First-principles data

PBEsol gives GeMg₆O₈ (Fm3̄m) (-0.8% equibiaxial strain in (001)) (remark: doubtful) a harmonic mean of the directional hole effective masses of 1.492 m_e.

PBEsol predicts that AgLa₅S₈ (I4̄) (+0.8% equibiaxial strain in (100)) (remark: doubtful) has a harmonic mean of the directional hole effective masses of 1.082 m_e.

PBEsol gives Ag₃AuCd₂O₈ (P1̄) (-3.6% equibiaxial strain in (010)) (remark: doubtful) a harmonic mean of the directional hole effective masses of 2.529 m_e.

r2SCAN predicts that AsLi₃O₄ (P4̄3n) (-3% equibiaxial strain in (001)) has a harmonic mean of the directional hole effective masses of 1.702 m_e, a median energy of optical excitations of 11.04 eV, a total energy per atom referenced to zero strain of 10.72 meV/atom and an average in-plane normal stress (+ tensile, − compressive) of -5.390 GPa.

r2SCAN+rVV10 predicts that InGaAl3Sb5 (Cm) (+1.6% biaxial strain in the (001) plane) has a harmonic mean of the directional hole effective masses of 0.143 m_e.

PBEsol gives Ca₃Ga₃O₁₄SbSi₂ (P321) (ε_biax = +3% in the (0001) plane, all other strains zero) (remark: doubtful) a harmonic mean of the directional hole effective masses of 3.663 m_e.

GLLB-SC gives GeO₈Ti₂Zr (Cm) (under 10 GPa) a harmonic mean of the directional hole effective masses of 4.946 m_e.

LMBJ predicts that ordered Zn₀.₅Cd₀.₅Te (P4̄m2) has a harmonic mean of the directional hole effective masses of 0.330 m_e.

HSE06+D3 gives C₂H₆N₁₀O₂ (P1̄) (remark: doubtful) a harmonic mean of the directional hole effective masses of 4.041 m_e.

WC predicts that BaInAlO4 (I4mm) has a harmonic mean of the directional hole effective masses of 1.609 m_e.

r2SCAN gives ordered Sn₂.₅Si₀.₅N₄ (R3̄m) a harmonic mean of the directional hole effective masses of 0.804 m_e.

r2SCAN gives GaHg₂NaS₄ (I4̄2m) (+2.25% equibiaxial strain in (001)) a harmonic mean of the directional hole effective masses of 0.393 m_e, a total energy per atom referenced to zero strain of 2.720 meV/atom and an average in-plane normal stress (+ tensile, − compressive) of 0.773 GPa.

r2SCAN predicts that Ba3MoO6 (C2/m) (+6.75% shear strain between [100] and [010]) has a harmonic mean of the directional hole effective masses of 1.900 m_e, a total energy per atom referenced to zero strain of 2.680 meV/atom and a shear stress component of 0.961 GPa.

PBEsol predicts that Pb2CdBeS4 (P3m1) (on the lattice of Pb2CdBeSe4) has a harmonic mean of the directional hole effective masses of 1.677 m_e.

mBJ gives Al₃As₂CuSe₂ (P4̄m2) a harmonic mean of the directional hole effective masses of 0.706 m_e.

r2SCAN+D3(BJ) predicts that C₆H₈N₂O₂ (P2₁/c) (under 4 GPa) has a harmonic mean of the directional hole effective masses of 1.968 m_e.

PBEsol predicts that K2NiF4-type O₄SnSr₂ (I4/mmm) (under 6 GPa) has a harmonic mean of the directional hole effective masses of 1.279 m_e.

r2SCAN+rVV10 predicts that C6H12Cl2HgN4S3 (P-1) (remark: doubtful) has a harmonic mean of the directional hole effective masses of 4.491 m_e.

TASK predicts that Be₃MgSe₄ (P4̄3m) (+1.5% equibiaxial strain in (001)) has a harmonic mean of the directional hole effective masses of 0.558 m_e.

mBJ predicts that CdMg₅S₂Se₄ (P1) has a harmonic mean of the directional hole effective masses of 0.762 m_e.

PBEsol+D3(BJ) predicts that Cd₂O₈SiSn₂ (C2/m) (remark: doubtful) has a harmonic mean of the directional hole effective masses of 1.415 m_e.

PBEsol+D3(BJ) predicts that C18H16N2O4 (P-1) (remark: doubtful) has a harmonic mean of the directional hole effective masses of 7.090 m_e.

r2SCAN+rVV10 gives Ge₂I₆Sr (C2/m) (remark: doubtful: two programs disagree under rev-vdW-DF2) a harmonic mean of the directional hole effective masses of 1.189 m_e.

PBEsol predicts that Mg₅SSeTe₃ (R3m) (-2.4% [11̄00] uniaxial strain) has a harmonic mean of the directional hole effective masses of 0.475 m_e, a total energy per atom referenced to zero strain of 2.013 meV/atom and an applied uniaxial stress (σ > 0 for tension) of -0.877 GPa.